formula, symmetry, case, method, remark, result
pristine Ge(001)(2×1), -, "band of the Ge-H stretch of GeH bonded to B and two Ge (one mode per cell) at the reacting site after the step BH3(g) → BH2* + H* (at the two atoms of one dimer (bare Ge and bare Ge)), computational cell 2.6 nm² in area", DFT (PBEsol), "other bonds also changed, which the equation doesn't show; the product may have lower forms", harmonic wavenumber 1924 cm-1
Y2O3 glass, -, "reaction Y-O + HBr → Y-Br + H-O of one molecule with one Y-O bond, single representative site, r(Y–O) = 2.21 Å, 6 O on the attacked Y, 4 Y on the leaving O, angles to the bond 100°/104°/123°", rev-vdW-DF2 on r2SCAN+rVV10 geometries, the same calculation in r2SCAN+rVV10 missed its lab check on reaction energies; a learned potential made the glass; other bonds change too; the search is unsure in glasses with a metal; the molecule falls apart with no barrier; the attacked bond doesn't fully break, "reaction energy (from the free gas and the empty glass, negative if favourable) -0.03 eV"
short-circuited capacitor of tetragonal P4mm PbTiO3(001) with O-terminated IrO2(110) electrodes, -, "11 cation planes thick, ending in TiO2, rutile IrO2 strained to fit the film, abrupt single-domain model", r2SCAN+rVV10, "not checked against measurements; an electrode reconstructed; a band edge is near the Fermi level in r2SCAN+rVV10, so carriers may spill into the film", out-of-plane electric field in the film (negative if it opposes the polarization) -2.1 MV/cm
dmbd adsorbed on Al/Ru-terminated RuAl(110), -, "dmbd: 2,3-dimethylbutadiene", detailed balance with unit sticking on r2SCAN+rVV10//rev-vdW-DF2, the same calculation in rev-vdW-DF2 missed its lab check on binding energies; the slab's lower magnetic state isn't used, log10 of the desorption rate constant in s⁻¹ (200 °C) -7.2; log10 of the desorption rate constant in s⁻¹ (300 °C) -2.8; log10 of the desorption rate constant in s⁻¹ (400 °C) 0.3
reaction Ni(CH2CHCH2)(Cp)* → Ni(CH2CHCH2)* + (Cp)* on Ni-terminated δ-Ni2Si(100) (axes b < a < c) precovered with 13.4 Si per nm², -, slab area 1.05 × 10⁻¹⁴ cm² per cell, optB88-vdW//rev-vdW-DF2, the same calculation in rev-vdW-DF2 missed its lab check on clean surfaces' barriers; DFT didn't follow the whole path, energy of the transition state relative to the gas-phase reactant -1.82 eV
SbCl(NiPr2) + Cl⁺ + 2e⁻ channel in the electron ionization of gas-phase SbCl2(NiPr2), -, -, r2SCAN-D4//ωB97X-D3(BJ), not checked against measurements, thermochemical threshold energy at 0 K 16.55 eV
FeSi2, P4/mmm, "randomly placed Si atoms on Fe sites, 6.2 per 100 lattice sites, or 19% of the Fe sites, begun with parallel moments", DFT (PBEsol), "a cell changed shape, which a film might not allow", typical distance from Fe to the nearest Fe 2.69 Å; typical distance from Fe to the nearest Si 2.28 Å; typical distance from Si to the nearest Si 2.36 Å
"near-interface Si dangling bond (N3 backbonds) + SH, Si3N4 on polar GaN", -, "a-Si3N4/GaN(000-1) N-face, interface 2, 5.1 Å into the a-Si3N4", r2SCAN meta-GGA, "one site in one model; the site was built around H, so may be tight; a lower structure may be missing; the passivant also bonds to other atoms; its rebonding leaves an atom further out short of a bond; its depth differs with its charge; not checked against measurements", binding energy (positive if bound) relative to a free SH radical (Fermi level at the VBM of GaN) 3.94 eV; binding energy (positive if bound) relative to a free SH radical (Fermi level at mid-gap of GaN) 2.55 eV
bulk solid phase of SrF2, Fm-3m, etch reaction SrF2(s) + 2 HCOOH(g) → Sr(HCOO)2(g) + 2 HF(g), HSE06-D3(BJ)//r2SCAN+rVV10, only r2SCAN+rVV10 has a lab check's verdict, overall reaction energy per atom removed 3.74 eV
polar o-phase (Pca21) ZrO2 (101) film with 8 layers of metal ions and vacuum on both sides, -, "[001] polar axis, 1×2 in-plane cell, 3 F⁻ per 74 Å² cell added to the positive side, each paired with one F replacing O on the negative side", r2SCAN+rVV10, not checked against measurements; includes the effect of the field from its faces' net charge, excess stress per face along the cell's 5.06 Å edge (positive if tensile) 1.07 N/m; magnitude of the shear excess stress per face along the cell's 5.06 Å edge 0.92 N/m
"Si0.5Ge0.5(100)-(2×1) with one H per dimer atom, after adsorption of 4.9 HCl per nm²", -, "removal of one surface atom as GeH3(g), periodic surface cell, 1.23 nm² in area", r2SCAN+rVV10, "not checked against measurements; a rebuilt layer, which a real surface needn't reach; an upper bound; one random arrangement of the alloy", "removal energy (at the easiest site found, with any ligands taken from the surface) 2.79 eV"
amorphous oxide with a metal composition of In:Ga:Zn = 1:3:6, -, "Zn atom (bonded to 4 O at 1.92 to 2.10 Å), non-defective cell, melt-quench realization 8", HSE06 on r2SCAN geometries, such values missed their lab check; a learned potential made the glass, quadrupole coupling C_Q of ⁶⁷Zn 20.8 MHz
amorphous In-Ga-O with In:Ga = 1:2, -, "In atom (neighbours O at 2.05, 2.10, 2.12, 2.19 and 2.28 Å; nearest metal Ga at 3.05 Å; 2.29 Å from the defect) at an O vacancy with one H 3.7 Å away (charge 0; as H on metal; the missing O was bonded to 3 Ga; the metals nearest to the vacant site are Ga at 1.7 Å, In at 2.2 Å, In at 2.3 Å, In at 3.0 Å and Ga at 3.4 Å)", LAK on r2SCAN geometries, not checked against measurements; a learned potential made the glass; the isotropic part lacks core polarization; this form is never the stable one in HSE06, isotropic ¹¹⁵In hyperfine coupling 130 MHz; principal ¹¹⁵In hyperfine value (smallest in size) 120 MHz; principal ¹¹⁵In hyperfine value (middle in size) 122 MHz; principal ¹¹⁵In hyperfine value (largest in size) 149 MHz
self-trapped holes (a peroxide at charge +2) in amorphous InGaZnO4 (cooled at 270 K/ps), -, "on atoms near (within a few Å of) an O site of the highest valence state, which started with Zn bonds of 1.94, 1.99 and 2.00 Å and one In bond of 2.22 Å", HSE06 (relaxed in HSE06), "a learned potential made the glass; not checked against measurements, and a related check on crystals missed; one site in one model", transition level below conduction band (+2/0) 1.32 eV; transition level above valence band (+2/0) 1.33 eV
4H-SiC slab with SiO2-covered polar surfaces, -, O atom (bonded to 2 Si at 1.61 to 1.75 Å with an angle of 127°; 2.6 Å from the defect's centre; 0.8 Å into the amorphous SiO2 from the interface at the Si face (0001) of 4H-SiC) at a C vacancy (charge -2; 1.3 Å into the 4H-SiC from the interface at the Si face (0001) of 4H-SiC) in a stack, HSE06 ΔSCF, atoms' shifts narrowly missed their lab check; one small model of the interface, core-level O 1s binding-energy shift (relative to the same atom without the defect) -2.13 eV
gaseous CdH2, -, name: cadmium dihydride, G0W0@ωB97X-D3(BJ)//ωB97X-D3(BJ), -, "binding energy of occupied level 1 (counted from the highest, with levels of like energy grouped) 10.3 eV"
bulk solid phase of CuCl, F-43m, etch reaction CuCl(s) + SMe2(g) → CuCl(SMe2)(g), rev-vdW-DF2//r2SCAN+rVV10, only r2SCAN+rVV10 has a lab check's verdict, overall reaction energy per atom removed 0.30 eV
"hydroxylated α-Al2O3(0001), with 15.3 bridging OH per nm²", -, "band of the bend of OH bonded to two Al (2 modes per cell) at the reacting site after the step O-H* + O-SiMe2(NMe2)* → (O)2SiMe2* + HNMe2 (earlier: SiMe2(NMe2)2 binds at O-H and loses NMe2 as HNMe2), 1.4 nm² cell", rev-vdW-DF2, "such values missed their lab check in r2SCAN+rVV10; the product may have lower forms; less sure, as it couples to atoms that were held", harmonic wavenumber (intensity-weighted mean) 782 cm-1
reaction CoCp2(g) + CH3CH2OH(g) → Co(s) + 2 CpH(g) + CH3CHO(g), -, -, RPBE//rev-vdW-DF2, "this method missed its lab check, putting depositions too far uphill", electronic reaction energy 0.22 eV; reaction free energy with each gas at 1 bar (200 °C) -0.68 eV; reaction free energy with each gas at 1 bar (300 °C) -0.84 eV; reaction free energy with each gas at 1 bar (400 °C) -1.00 eV
amorphous In-Ga-O with In:Ga = 1:5, -, "O atom (bonded to 3 Ga; 2.77 Å from the defect) at an O vacancy holding two H (charge 0; as two H on metals; the missing O was bonded to 3 Ga; nearest metals Ga at 1.9 Å, Ga at 2.0 Å, Ga at 2.1 Å, Ga at 3.7 Å and Ga at 3.9 Å)", r2SCAN meta-GGA, such values missed their lab check; a learned potential made the glass, quadrupole coupling C_Q of ¹⁷O 7.08 MHz; field-gradient asymmetry η 0.58
near-interface N vacancy in HfO2/GaN(0001), -, "4.1 Å deep in GaN from interface 1, the Ga-polar (0001) face of GaN in contact with HfO2, 4-fold Ga coordinated", r2SCAN meta-GGA, one site in one model; a metastable level in HSE06; the same calculation in HSE06 missed its lab check, transition level above valence band of GaN (+3/+2) 0.06 eV; transition level above valence band of GaN (+1/0) 2.36 eV
bare C54-phase TiSi2(001), -, "surface Ti atom (bonded to 7 Si, and to C of the adsorbate; level with the adsorbate-free surface's top heavy atom) beside intact adsorbed BMe3, adsorbate coverage of 0.64 per nm²", r2SCAN ΔSCF on r2SCAN+rVV10 geometries, "its lab check passed, but had no case like this; the thin slab distorts; the surface is metastable, as it has a lower form; a bond of the surface opens", core-level Ti 2p3/2 binding-energy shift (relative to the substrate's own line) 0.61 eV; initial-state part of the Ti 2p3/2 shift (relative to the substrate's own line) 1.01 eV; final-state (screening) part of the Ti 2p3/2 shift (relative to the substrate's own line) -0.40 eV
"Pca2₁ ZrO2 with 3.12% Be on cation sites, compensated by vacancies on 1.56% of O sites", -, "(111) layer under equibiaxial strain of 0%, one Zr31BeO63 special quasi-random cell, domain-wall-free polarization reversal through the tetragonal phase", DFT-LDA, the same calculation in r2SCAN+rVV10 missed its lab check; real films switch at far lower fields, intrinsic coercive field from the path's steepest slope (forward) 8.9 MV/cm; intrinsic coercive field from the path's steepest slope (backward) 14.5 MV/cm
amorphous oxide with a metal composition of In:Ga:Zn = 2:1:3, -, "O atom (bonded to 1 In and 3 Zn; 3.28 Å from the defect) at an O vacancy holding one H (charge -1; as H on metal; the missing O was bonded to 1 In and 3 Zn; nearest metals In at 1.6 Å, Zn at 2.0 Å, Zn at 2.0 Å, Zn at 2.2 Å and Zn at 3.1 Å)", LAK on r2SCAN geometries, "such values missed their lab check; a learned potential made the glass; it may ionize in a larger cell; metals trap two of the electrons, and in HSE06 such forms are almost never as stable as charge +1", quadrupole coupling C_Q of ¹⁷O 0.87 MHz
W(110) with an adatom, -, "reaction W(CO)* + CO(g) → W(CO)2* at the added W atom (originally bonded to 4 W), 1.77 nm² cell", RPBE//r2SCAN+rVV10, not checked against measurements; a state may be metastable, reaction energy of the ligand's uptake -1.93 eV
baddeleyite-type hafnium oxide, -, "S–H complex (S_O–H_i), charge 0, spin 1/2, on the O site with 3 Hf at a mean 2.08 Å, about C1 symmetry, nucleus: O with 3 Hf at 2.08 to 2.12 Å, 4.16 Å from the atom with the most spin", HSE06 hybrid DFT, this charge is never the stable one, net p spin on the atom (in its PAW sphere) 0.021 electrons
gas-phase dissociative electron attachment e⁻ + YCl3(NMe3) → YCl3⁻ + NMe3, -, -, r2SCAN-D4//ωB97X-D3(BJ), not checked against measurements, thermochemical threshold energy at 0 K 0.11 eV
"hydroxylated α-cristobalite SiO2(101) (single silanols, 4.9 OH/nm²)", -, "O atom (in C5H5FeO3; bonded to 2 O) of the adsorbed product of the step O-Fe(C5H5)* + O3 → O-Fe(C5H5O3)* (earlier: FeCp2 binds at O-H and loses Cp as CpH), adsorbate coverage of 0.61 per nm²", r2SCAN ΔSCF on r2SCAN+rVV10 geometries, "its lab check passed, but had no case like this; the product may have lower forms", initial-state part of the O 1s shift (relative to the substrate's own line) 2.74 eV
reaction Co(CH3CH(CH3)NCHCHNC(CH3)CH3)(iPr-dad)* → Co(iPr-dad)* + CH3CH(CH3)NCHCHNC(CH3)CH3* on Al/Co-terminated CoAl(110), -, "iPr-dad: 1,4-diisopropyl-1,4-diazabutadiene", harmonic transition-state theory on optB88-vdW//rev-vdW-DF2, "the same calculation in rev-vdW-DF2 missed its lab check on barriers; the barrier may be far too high, as the path may not begin at the reactant's lowest pose", "log10 of the backward rate constant in s⁻¹ (300 °C, per site at unit coverages) 3.0"
elementary step Ti(C6H6)2* → Ti(C6H6)* + C6H6* on TiN(100) with mixed N/Ti termination, -, -, optB88-vdW//rev-vdW-DF2, "the same calculation in rev-vdW-DF2 missed its lab check; the path may rise further; only an estimate, as no saddle converged", activation barrier from the adsorbed reactant 1.89 eV; energy of the transition state relative to the gas-phase reactant 0.81 eV
bare GaAs(110), -, "surface As atom (bonded to 3 Ga, and to Ti of the adsorbate; 0.3 Å below the adsorbate-free surface's top heavy atom) beside the adsorbed product of the step TiCl4 → TiCl3* + Cl*, coverage 0.74 per nm²", PBEsol ΔSCF on r2SCAN+rVV10 geometries, "its lab check passed, but had no case like this; the product may have lower forms", core-level As 3d5/2 binding-energy shift (relative to the substrate's own line) 0.20 eV
near-interface O vacancy in Al2O3/Al0.25Ga0.75N(0001), -, "interface 1, Al0.25Ga0.75N (0001) (Ga face)/amorphous Al2O3, d = 3.1 Å into the Al2O3, site bonded to 3 Al atoms", r2SCAN meta-GGA, one site in one model; shallow levels aren't counted; a lower structure may be missing, stable charge with the Fermi level at the VBM of Al0.25Ga0.75N 2 e; stable charge with the Fermi level at the CBM of Al0.25Ga0.75N 0.00 e